DFT results

Within r2SCAN, a (331) slab of cubic indium vanadium oxide In<sub>2</sub>V<sub>2</sub>O<sub>7</sub> (space group Fd-3m) is found to have a γ<sub>surf</sub> of 0.87 J/m².

Within r²SCAN+rVV10, a (10-10) slab of γ-In<sub>2</sub>Se<sub>3</sub> is found to have a γ<sub>surf</sub> of 0.49 J/m².

A (001) slab of orthorhombic CoPd<sub>5</sub> intermetallic (space group Cmmm) was studied in r2SCAN, where its γ<sub>surf</sub> equals 1.77 J/m².

A (10-1) slab of monoclinic lead palladium bromide PbPdBr<sub>6</sub> (space group C2/c) was studied in r2SCAN, where its γ<sub>surf</sub> equals 0.16 J/m².

Within r2SCAN, a (001) slab of orthorhombic InAsSe (space group Pnma) is found to have a γ<sub>surf</sub> of 0.07 J/m².

Within r2SCAN, a (131) slab of orthorhombic hafnium chromium boride HfCrB<sub>4</sub> (space group Cmmm) is found to have a γ<sub>surf</sub> of 2.51 J/m².

A (110) slab of cubic Ni<sub>21</sub>Ge<sub>2</sub>B<sub>6</sub> (space group Fm-3m) was studied in r2SCAN, where its γ<sub>surf</sub> equals 2.39 J/m².

A (101) slab of C49 TiSi<sub>2</sub> (space group Cmcm) was studied in r2SCAN, where its γ<sub>surf</sub> equals 1.72 J/m².

The (001) surface of ZrMnSi2 (space group Immm) was studied in PBEsol, where its γ<sub>surf</sub> equals 2.31 J/m².

A (011) slab of orthorhombic Cs<sub>5</sub>Bi<sub>2</sub> intermetallic (space group Ibam) was studied in r2SCAN (remark: perhaps lowered by a distortion), where its γ<sub>surf</sub> equals 0.17 J/m².

A (010) slab of orthorhombic BaIr<sub>2</sub>In<sub>5</sub> intermetallic (space group Immm) was studied in r2SCAN, where its γ<sub>surf</sub> equals 0.83 J/m².

Within r2SCAN, a (120) slab of orthorhombic Ta<sub>7</sub>W<sub>5</sub> intermetallic (space group Cmmm) is found to have a γ<sub>surf</sub> of 3.15 J/m².

A (111) slab of cubic samarium zirconium oxide Sm<sub>2</sub>Zr<sub>2</sub>O<sub>7</sub> (space group Fd-3m) was studied in r2SCAN, where its γ<sub>surf</sub> equals 1.08 J/m².

Within r2SCAN, the (011) surface of Na4TiO4 (space group P-1) is found to have a γ<sub>surf</sub> of 0.55 J/m².

The (0001) surface of BiGaTeO6 (space group P312) was studied in r2SCAN, where its γ<sub>surf</sub> equals 0.77 J/m².

A (210) slab of sigma-phase AlTa<sub>2</sub> was studied in r2SCAN, where its γ<sub>surf</sub> equals 2.65 J/m².

Within r2SCAN, a (114) slab of tetragonal Y<sub>5</sub>Cu<sub>2</sub>Bi intermetallic (space group I4/mcm) is found to have a γ<sub>surf</sub> of 1.07 J/m².

A (201) slab of monoclinic potassium lead sulfide KPb<sub>4</sub>S<sub>5</sub> (space group C2/m) was studied in r²SCAN+rVV10, where its γ<sub>surf</sub> equals 0.39 J/m².

Within r2SCAN, a (130) slab of orthorhombic manganese arsenide Mn<sub>5</sub>As<sub>4</sub> (space group Cmc2<sub>1</sub>) is found to have a γ<sub>surf</sub> of 0.86 J/m².

A (11-26) slab of rhombohedral La<sub>3</sub>O<sub>3</sub>Se (space group R-3) was studied in r2SCAN, where its γ<sub>surf</sub> equals 0.79 J/m².

A (201) slab of tetragonal Fe<sub>11</sub>Co<sub>5</sub> intermetallic (space group P4/mmm) was studied in r2SCAN, where its γ<sub>surf</sub> equals 2.84 J/m².

Within r2SCAN, a (010) slab of orthorhombic TlMoO<sub>6</sub>P (space group Fddd) is found to have a γ<sub>surf</sub> of 0.37 J/m².

A (101) slab of tetragonal lanthanum cobalt antimonide La<sub>2</sub>CoSb<sub>4</sub> (space group P-4m2) was studied in r2SCAN, where its γ<sub>surf</sub> equals 0.77 J/m².

The (100) surface of KPtIn6 (space group P4/mmm) was studied in r2SCAN, where its γ<sub>surf</sub> equals 0.57 J/m².